(001)-oriented orthorhombic platinum monosilicide surface (Pnma, #62), slab thickness = 11.8 Å
functional: rev-vdW-DF2
density of states N(E) averaged over approximately E<sub>F</sub> ± 0.2 eV: 0.278 states/eV per atom

orthorhombic Ta<sub>3</sub>Hf<sub>4</sub>TiSi<sub>8</sub> (Pmm2, #25)
functional: DFT (PBEsol)
remark: doubtful: it includes the strain energy of another functional's geometry
E<sub>form</sub>: -0.45 eV atom⁻¹

Cd2SSe (R-3m), Br substituting for Se, 14.3% Br
functional: DFT (PBE)
density of states N(E) averaged over approximately E<sub>F</sub> ± 0.4 eV: 0.076 states/eV per atom

AlGa3As4 (Cm), (010) surface, 9.9 Å film
functional: PET-MAD-S 1.6 (machine-learned potential)
E<sub>surf</sub>: 0.65 J m⁻²

monoclinic HfZrTiNi<sub>3</sub>Sn<sub>3</sub> (Cm, #8)
functional: DFT (PBEsol)
remark: doubtful
CBM effective mass: 0.61 mₑ

(11-20)-oriented hexagonal Cs<sub>3</sub>HBr<sub>2</sub> surface (P-6m2, #187), slab thickness = 9.8 Å
functional: HSE06@PBE
calculated electronic band gap: 3.42 eV

(0001)-oriented hexagonal Cu<sub>3</sub>Sn surface (P6<sub>3</sub>/mmc, #194), slab thickness = 8.5 Å
functional: DFT (PBEsol)
density of states N(E) averaged over approximately E<sub>F</sub> ± 0.2 eV: 0.282 states/eV per atom

SiSn (Ama2), (100) surface, 6.3 Å film, hydrogen-capped
functional: r2SCAN+rVV10
calculated electronic band gap: 1.55 eV